According to r²SCAN+rVV10, a 180° ferroelectric domain wall lying in the (21$\bar{3}$0) plane of wurtzite Zn$_{0.500}$Mg$_{0.500}$O (IDB*, kink density 1 per 2.5 cells, wall displacement via kink migration, single random-alloy realization, 216 sites) has a Zn mean bond length (domain interior) of 1.974 angstrom, a Mg mean bond length (domain interior) of 1.962 angstrom, a mean bond length of Zn at the wall of 1.973 angstrom and a mean bond length of Mg at the wall of 1.960 angstrom.
At the r²SCAN+rVV10 level, a 180° ferroelectric domain wall lying in the (10$\bar{1}$0) plane of wurtzite ZnO (IDB* zigzag inversion domain boundary, -3% biaxial strain perpendicular to the c axis) shows a Zn mean bond length (domain interior) of 1.948 angstrom, a mean bond length of Zn at the wall of 1.943 angstrom and a mean bond length l$_{av}$ of Zn at the top of the barrier to domain-wall motion of 1.936 angstrom.